- InZr4SnN4 [Cm]: PET-OMAD-S (machine-learned potential) V/N 15.8 Å3/atom
- Zr5Ni4Al intermetallic [P4/m], ε = +1.6% along [110], all other strain components zero: EAM (force field) strain-induced change in total energy 2.071 meV per atom, tension-positive uniaxial stress 2.377 GPa
- CH3Cl [P21/c], at 2 GPa: r²SCAN+D3(BJ) lowest q = 0 optical phonon frequency ν_opt (minus sign if imaginary) 55.26 cm⁻¹
- C11b Cr2Al [I4/mmm], +0.5% uniaxial strain along [001]: TM theoretical electronic band gap 0.00 eV
- YUO4 (yttrium uranium oxide) [I41/amd]: HSE06 maximum atom-resolved spin moment 0.886 μ_B
- Ti4GaSn intermetallic [P-6m2], +1% biaxial strain in (0001), no Poisson relaxation: r2SCAN DOS within ~0.2 eV of EF 0.938 states/eV per atom, strain-induced change in total energy 3.050 meV per atom, mean in-plane normal stress in the tension-positive convention 3.184 GPa
- BeTl2TiTe4 (beryllium thallium titanium telluride) [Fmm2]: PET-OMat-S (machine-learned potential) V/N 31.2 Å3/atom
- Mg2Hg2SSe3 [R3m], -0.75% uniaxial strain along [1-100]: r2SCAN theoretical electronic band gap 0.41 eV